{"compound": "CuInTe2(110)/Cu2O(110) interface", "method": "r2SCAN+rVV10 with HSE06 band edges", "valence offset (film less substrate) [eV]": 0.514, "conduction offset (film less substrate) [eV]": -0.606}
{"compound": "Li3NbO4(100)/tetragonal BaTiO3(100) interface", "method": "r2SCAN+rVV10 with HSE06 band edges", "valence offset (film less substrate) [eV]": -0.244, "conduction offset (film less substrate) [eV]": 1.96}
{"compound": "Cu2HgSiTe4(001)/InBr(010) interface", "method": "r2SCAN+rVV10 with HSE06 band edges", "valence offset (film less substrate) [eV]": 0.0178, "conduction offset (film less substrate) [eV]": -0.595}
{"compound": "Fm-3m MgO(100) on I4/mmm XeF2(101)", "method": "r2SCAN+rVV10 with HSE06 band edges", "valence offset (film less substrate) [eV]": 2.24, "conduction offset (film less substrate) [eV]": 5.05}
{"compound": "CuGaS2(110)/InGaSb2(100) [zincblende (110)] interface", "method": "r2SCAN+rVV10 with HSE06 band edges", "valence offset (film less substrate) [eV]": -0.845, "conduction offset (film less substrate) [eV]": 1.23}
{"compound": "Fm-3m PbTe(110) on P3121 BaZnO2(10-10)", "method": "r2SCAN+rVV10 with HSE06 band edges", "valence offset (film less substrate) [eV]": 2.06, "conduction offset (film less substrate) [eV]": -1.53}
{"compound": "F-43m ZnSe(111)A on P-3m1 SnSe2(0001)", "method": "r2SCAN+rVV10 with HSE06 band edges", "valence offset (film less substrate) [eV]": 0.650, "conduction offset (film less substrate) [eV]": 1.72}
{"compound": "I41/amd Mg2NF(001) on P63/mmc YSF(10-10)", "method": "r2SCAN+rVV10 with HSE06 band edges", "valence offset (film less substrate) [eV]": 0.984, "conduction offset (film less substrate) [eV]": 1.12}
{"compound": "MgF2(110)/TiPtGe(110) interface", "method": "r2SCAN+rVV10 with HSE06 band edges", "valence offset (film less substrate) [eV]": -6.63, "conduction offset (film less substrate) [eV]": 1.49}
{"compound": "BaSiF6(10-10)/rhombohedral Al2O3(01-12) interface, lattice match 2", "method": "r2SCAN+rVV10 with HSE06 band edges", "valence offset (film less substrate) [eV]": -2.90, "conduction offset (film less substrate) [eV]": -0.785}
{"compound": "CdTe(100)/tetragonal BaTiO3(100) interface, lattice match 2", "method": "r2SCAN+rVV10 with HSE06 band edges", "valence offset (film less substrate) [eV]": 1.29, "conduction offset (film less substrate) [eV]": -0.698}
{"compound": "Ca3BiN(100)/MgO(100) interface", "method": "r2SCAN+rVV10 with HSE06 band edges", "valence offset (film less substrate) [eV]": 4.79, "conduction offset (film less substrate) [eV]": -1.19}
{"compound": "Amm2 BaTiO3(010) on F-43m InP(110)", "method": "r2SCAN+rVV10 with HSE06 band edges", "valence offset (film less substrate) [eV]": -3.12, "conduction offset (film less substrate) [eV]": -0.989}
{"compound": "SrMnO3(100)/SrTiO3(100) interface", "method": "r2SCAN+rVV10 with HSE06 band edges", "valence offset (film less substrate) [eV]": 0.0553, "conduction offset (film less substrate) [eV]": -1.33}
{"compound": "SrS(100)/CsO(013) interface", "method": "r2SCAN+rVV10 with HSE06 band edges", "valence offset (film less substrate) [eV]": -2.63, "conduction offset (film less substrate) [eV]": -2.44}
{"compound": "TlBiTe2(10-14)/BaSnO3(100) interface", "method": "r2SCAN+rVV10 with HSE06 band edges", "valence offset (film less substrate) [eV]": 2.23, "conduction offset (film less substrate) [eV]": -0.162}
{"compound": "RbHgF3(110)/Si(110) interface", "method": "r2SCAN+rVV10 with HSE06 band edges", "valence offset (film less substrate) [eV]": -1.84, "conduction offset (film less substrate) [eV]": -0.728}
{"compound": "KLaO2(10-14)/MgIn2S4(100) interface", "method": "r2SCAN+rVV10 with HSE06 band edges", "valence offset (film less substrate) [eV]": 1.11, "conduction offset (film less substrate) [eV]": 3.51}
{"compound": "ZnF2(110)/HgCdTe2(001) [zincblende (100)] interface", "method": "r2SCAN+rVV10 with HSE06 band edges", "valence offset (film less substrate) [eV]": -5.11, "conduction offset (film less substrate) [eV]": 0.607}
{"compound": "monoclinic HfZrO4(001) [ferroelectric hafnia (100)]/BaTiF6(10-10) interface", "method": "r2SCAN+rVV10 with HSE06 band edges", "valence offset (film less substrate) [eV]": 2.66, "conduction offset (film less substrate) [eV]": 1.75}
{"compound": "CaS(100)/SrTiN2(001) interface", "method": "r2SCAN+rVV10 with HSE06 band edges", "valence offset (film less substrate) [eV]": -0.0510, "conduction offset (film less substrate) [eV]": 1.43}
{"compound": "Ag2SeO4(001)/Ba3MgNb2O9(0001) interface", "method": "r2SCAN+rVV10 with HSE06 band edges", "valence offset (film less substrate) [eV]": -1.16, "conduction offset (film less substrate) [eV]": -3.39}
{"compound": "MgGeP2(101)/hexagonal BN(0001) interface", "method": "r2SCAN+rVV10 with HSE06 band edges", "valence offset (film less substrate) [eV]": 2.31, "conduction offset (film less substrate) [eV]": -1.12}
{"compound": "In2O3(100)/Ca4Sb2O(001) interface", "method": "r2SCAN+rVV10 with HSE06 band edges", "valence offset (film less substrate) [eV]": -2.76, "conduction offset (film less substrate) [eV]": -1.52}
{"compound": "I-42d AgGaS2(103) on I-42d CuInSe2(103)", "method": "r2SCAN+rVV10 with HSE06 band edges", "valence offset (film less substrate) [eV]": -0.742, "conduction offset (film less substrate) [eV]": 0.788}
{"compound": "orthorhombic perovskite BaTiO3(100)/Ba5Sb4(100) interface", "method": "r2SCAN+rVV10 with HSE06 band edges", "valence offset (film less substrate) [eV]": -3.74, "conduction offset (film less substrate) [eV]": -0.935}
{"compound": "Si(110)/AlInP2(100) [zincblende (110)] interface, lattice match 3", "method": "r2SCAN+rVV10 with HSE06 band edges", "valence offset (film less substrate) [eV]": 0.471, "conduction offset (film less substrate) [eV]": -0.600}
{"compound": "Fm-3m RbH(100) on Fm-3m GeTe(100)", "method": "r2SCAN+rVV10 with HSE06 band edges", "valence offset (film less substrate) [eV]": -0.628, "conduction offset (film less substrate) [eV]": 2.99}
{"compound": "P-4m2 AlGaAs2(100) [zincblende (110)] on Pm-3m Ca3SnO(110)", "method": "r2SCAN+rVV10 with HSE06 band edges", "valence offset (film less substrate) [eV]": -1.44, "conduction offset (film less substrate) [eV]": 0.0716}
{"compound": "Hf2N2S(01-11)/MgS(100) interface", "method": "r2SCAN+rVV10 with HSE06 band edges", "valence offset (film less substrate) [eV]": 1.36, "conduction offset (film less substrate) [eV]": -0.726}
{"compound": "PtF4(100)/SnS2(0001) interface", "method": "r2SCAN+rVV10 with HSE06 band edges", "valence offset (film less substrate) [eV]": -1.90, "conduction offset (film less substrate) [eV]": -0.884}
{"compound": "ZnO(10-10)/CaO2H2(0001) interface", "method": "r2SCAN+rVV10 with HSE06 band edges", "valence offset (film less substrate) [eV]": 1.56, "conduction offset (film less substrate) [eV]": -2.07}